Computed values

We ran HSE on Sc3Hf2NbN6 (C2/m) and found that its calculated energy gap is 0.00 eV.
When RaCa2As2 (P-3m1) is calculated with HISS, the calculated energy gap is 2.32 eV.
When InGaPSb(100) surface (Pmm2) (10.5 Å thick) is calculated with GGA-PBEsol, the calculated energy gap is 0.34 eV.
We ran HSE03 on CaBi2O4(001) surface (C2/m) (6.1 Å thick) and found that its calculated energy gap is 3.25 eV.
When Hg4ZnSe2Te3 (R3m) is calculated with r²SCAN, the calculated energy gap is 0.00 eV.
When the (100) surface of V4Ru4Ni5 (I4/m) (4.6 Å film) is calculated with HSE, the calculated energy gap is 0.00 eV.
We ran DFT-LDA on RbSrCl3 (Pnma) and found that its calculated energy gap is 4.94 eV.
We ran r²SCAN+rVV10 on monoclinic LaTaO4(001) surface (P21/c) (3.8 Å thick) and found that its calculated energy gap is 4.73 eV.
We ran GGA-PBEsol on CsO3Cl(11-20) surface (R3m) (12.7 Å thick) and found that its calculated energy gap is 5.24 eV.
When Ca2IrPtSn4 (Amm2) is calculated with r²SCAN, the calculated energy gap is 0.00 eV.
When a (10-10) film of Na3Sr3Sb2Bi (about 14 Å thick (on the ordered crystal's own axes), with Eu for the outermost Sr) is calculated with GGA-PBEsol, the calculated energy gap is 0.15 eV.
When CsClF6(11-20) surface (R-3m) (11.4 Å thick) is calculated with PBEsol+D3, the calculated energy gap is 2.90 eV.
We ran HSE on SrGaAlS4 (P4/nbm) and found that its calculated energy gap is 3.72 eV.
When La3Ag2Zn(110) surface (P4/mmm) (7.9 Å thick) is calculated with vdW-DF2, the calculated energy gap is 0.00 eV.
We ran HSE on a (100)-oriented slab of Co2Pd2Ni5 (thickness t ≈ 10 Å (ordered-cell indices), Fe substitution at the outermost Co sites) and found that its calculated energy gap is 0.00 eV.
We ran GGA-PBEsol on Y3Ni2Si2(010) surface (Immm) (4.1 Å thick) and found that its calculated energy gap is 0.00 eV.
When RbAg2Cl3 (Immm) is calculated with HSEsol, the calculated energy gap is 2.79 eV.
We ran HSEsol on a 2D form of ZrTiSe4 and found that its calculated energy gap is 0.52 eV.
When Hf2N2O(100) surface (C2/m) (4.4 Å thick) is calculated with GGA-PBEsol, the calculated energy gap is 1.59 eV.
We ran HISS on the (100) surface of BeAg2SnS4 (I-4) (5.6 Å film) and found that its calculated energy gap is 3.19 eV.
We ran TM on Mo3CAs (Cmcm) and found that its calculated energy gap is 0.00 eV.
We ran r²SCAN on the (001) surface of monoclinic FeAsO4 (P21/c) (11.0 Å film) (remark: not the ground state) and found that its calculated energy gap is 0.53 eV.
When SnGe4(100) surface (I41/a) (H-terminated 9.2 Å slab) is calculated with r²SCAN, the calculated energy gap is 1.67 eV.
When Ba2AuO4(001) surface (I4/mmm) (12.9 Å thick) is calculated with GGA-PBEsol, the calculated energy gap is 0.00 eV.
We ran r²SCAN on Ru3OsTe4Se4 (C2/m) (remark: doubtful: the gap is so narrow that the bands may be crossed or inverted) and found that its calculated energy gap is 0.09 eV.
When BaCoTe2O8 (C2/m) is calculated with HISS, the calculated energy gap is 3.29 eV.
We ran HSE on HfTa5Mo6(001) surface (Immm) (20.4 Å thick) and found that its calculated energy gap is 0.00 eV.
When Ca3Cu2O5 (Immm) is calculated with HSE, the calculated energy gap is 0.00 eV.
When SrAl (R-3m) is calculated with r²SCAN+rVV10, the calculated energy gap is 0.00 eV.
We ran HSE12s on the (001) surface of Sc2ZrN3 (Immm) (19.1 Å film) and found that its calculated energy gap is 0.00 eV.
When LaSnSe(100) surface (P4/nmm) (4.2 Å thick) is calculated with HSE (remark: doubtful), the calculated energy gap is 0.66 eV.
We ran HSE on Sn3P4 (R-3m) and found that its calculated energy gap is 0.00 eV.